| crystal | space group | case | method | remark | result |
|---|---|---|---|---|---|
| TiV5Sb2 | P-4m2 | - | DFT (r2SCAN) | - | lattice parameter along the a axis 4.959 Å; cell parameter along the c axis 4.947 Å |
| LaAuAs | P3m1 | neutral C interstitial, 27-atom cell | DFT (r2SCAN) | - | D(E) averaged from about 0.4 eV below to about 0.4 eV above E_F 0.406 states/eV per atom |
| Cu2SnBr6 | - | neutral copper on the tin site in a sheet, supercell size: 36 atoms | GAM | - | E_vac − E_F 5.98 eV |
| YPt5As | P4/mmm | - | DFT (r2SCAN) | - | D(E) averaged from about 0.4 eV below to about 0.4 eV above E_F 0.250 states/eV per atom |
| Y10Ga3As3 | P-62m | - | rev-vdW-DF2 | - | D(E) averaged from about 0.4 eV below to about 0.4 eV above E_F 0.754 states/eV per atom |
| (100)-oriented ordered HgSe0.5Te0.5 surface | Pmn21 | 4.5 Å thick film | HSE12 | - | computed band gap 2.17 eV |
| Hf2TiVTa4Ge4 | Amm2 | - | DFT (LDA) | doubtful: it includes the strain energy of another functional's geometry | ΔH_f -0.45 eV atom⁻¹ |
| bismuth selenide | R-3c | tin atom occupying a bismuth lattice site, 1/12 substitution | DFT (LDA) | doubtful: the moment doesn't fit the electron count, so bands are partly filled on this k-mesh | total spin moment m_s of the cell 0.551 Bohr magnetons; max. atomic spin moment m_s 0.088 Bohr magnetons |
| Pd4Pt4SiGe3 | I4mm | - | hybrid DFT (HSE06) | - | ΔH_f -0.69 eV atom⁻¹ |
| BiTlF6 | R-3 | antimony atom occupying a bismuth lattice site, 1/4 substitution | vdW-DF3-opt2 | - | energy of substitution 0.56 eV |
| Na2ScCrO4 | P2/m | tin atom occupying a chromium lattice site, 1/4 substitution | r2SCAN+rVV10 | - | computed width of the largest electronic gap close to E_F 1.711 eV; computed energy gap between occupied and unoccupied states 0.277 eV |
| TaWMo2Se8 | P-6m2 | bismuth atom occupying a molybdenum lattice site, 1/6 substitution | rev-vdW-DF2 | - | D(E) averaged from about 0.4 eV below to about 0.4 eV above E_F 0.315 states/eV per atom |
| HfZr3Ir4Sb4 | P-42m | - | PET-OMat-S (machine-learned potential) | - | second-order elastic constant C44 62.74 GPa; max. Γ phonon freq. (computed cell) 227.5 cm^-1; excess enthalpy over a mechanical mixture of P-42m HfIrSb and P-42m ZrIrSb -9.624 meV atom⁻¹; Poisson's ratio (Voigt–Reuss–Hill average) 0.300; polycrystalline longitudinal sound velocity 4.532 km/s; polycrystalline shear wave velocity 2.420 km/s |
| CoTi2S4 | C2/m | (100) surface, 16.4 Å film | DFT (r2SCAN) | doubtful | E_vac − E_F 3.28 eV |
| NaScIn2Cl6 | R3 | neutral In interstitial, 30-atom cell | AM05 | doubtful: the moment doesn't fit the electron count, so bands are partly filled on this k-mesh | total spin moment m_s of the cell 0.701 Bohr magnetons; max. atomic spin moment m_s 0.083 Bohr magnetons |
| Al2PAs | C222 | - | DFT (r2SCAN) | - | computed width of the largest electronic gap close to E_F 1.759 eV; computed energy gap between occupied and unoccupied states 1.759 eV |
| (100)-oriented Mn2Hg5 surface | P4/mbm | 14.6 Å thick film | r2SCAN+rVV10 | - | magnetic moment 1.21 μB per atom |
| MoMnIrSi | F-43m | - | SevenNet-l3i5 (machine-learned potential) | - | lowest optical phonon frequency at Γ (imaginary shown as negative) 120.3 cm^-1 |
| Sc5In2GaN8 | Cm | neutral missing indium atom (site 2 of 2), 32-atom supercell, elemental reference states | SevenNet-l3i5+D3(BJ) (machine-learned potential) | - | formation energy 3.42 eV |
| CdMg2HgS3Se | Amm2 | - | optB88-vdW | - | hole effective mass (harmonic mean over directions) 0.414 m0 |
| (11-20)-oriented CaSn2 surface | R-3m | 4.4 Å thick film | DFT (r2SCAN) | - | D(E) averaged from about 0.2 eV below to about 0.2 eV above E_F 0.446 states/eV per atom |
| Cs2WSBr5 | I4mm | - | DFT (r2SCAN) | - | lattice parameter along the a axis 7.586 Å; cell parameter along the c axis 10.76 Å |
| TaWMo2 | Imm2 | - | r2SCAN+SOC | - | D(E) averaged from about 0.2 eV below to about 0.2 eV above E_F 0.409 states/eV per atom; Fermi-surface average of v_F 7.368 10⁵ m/s |
| alpha-PbO2-type GeO2 | Pbcn | Cu substituting for Ge, 1 in 8 | DFT (r2SCAN) | - | energy of substitution 5.41 eV |
| SnGe13 | R3m | neutral hydrogen in an interstitial position, supercell size: 42 atoms | DFT (r2SCAN) | - | largest displacement of a host atom 0.506 Å |
| (100)-oriented Cu2SiSeTe2 surface | Cmc21 | 12.2 Å thick film | LAK | - | conduction band minimum below the vacuum level 3.76 eV |
| Hf2MnO3 | P-62c | - | DFT (r2SCAN) | - | magnetic moment 0.52 μB per atom |
| In7Ag | P-6m2 | - | hybrid DFT (HSE06) | - | ΔH_f 0.03 eV atom⁻¹ |
| HfCo8 | I4/mmm | - | DFT-PBEsol | - | D(E) averaged from about 0.4 eV below to about 0.4 eV above E_F 1.082 states/eV per atom; spin polarization ratio near the Fermi energy -57.75 %; max. atomic spin moment m_s 1.466 Bohr magnetons |
| Ba2LaRuS6 | Fm-3m | - | hybrid DFT (HSE06) | not the ground state; doubtful: it includes the strain energy of another functional's geometry | ΔH_f -1.44 eV atom⁻¹ |
| (010)-oriented Ti2GaGe3 surface | Amm2 | 10.9 Å thick film | hybrid DFT (HSE06) | - | D(E) averaged from about 0.2 eV below to about 0.2 eV above E_F 0.416 states/eV per atom |
| Ge5Si | P21 | - | DFT-PBEsol | - | lowest optical phonon frequency at Γ (imaginary shown as negative) 52.55 cm^-1 |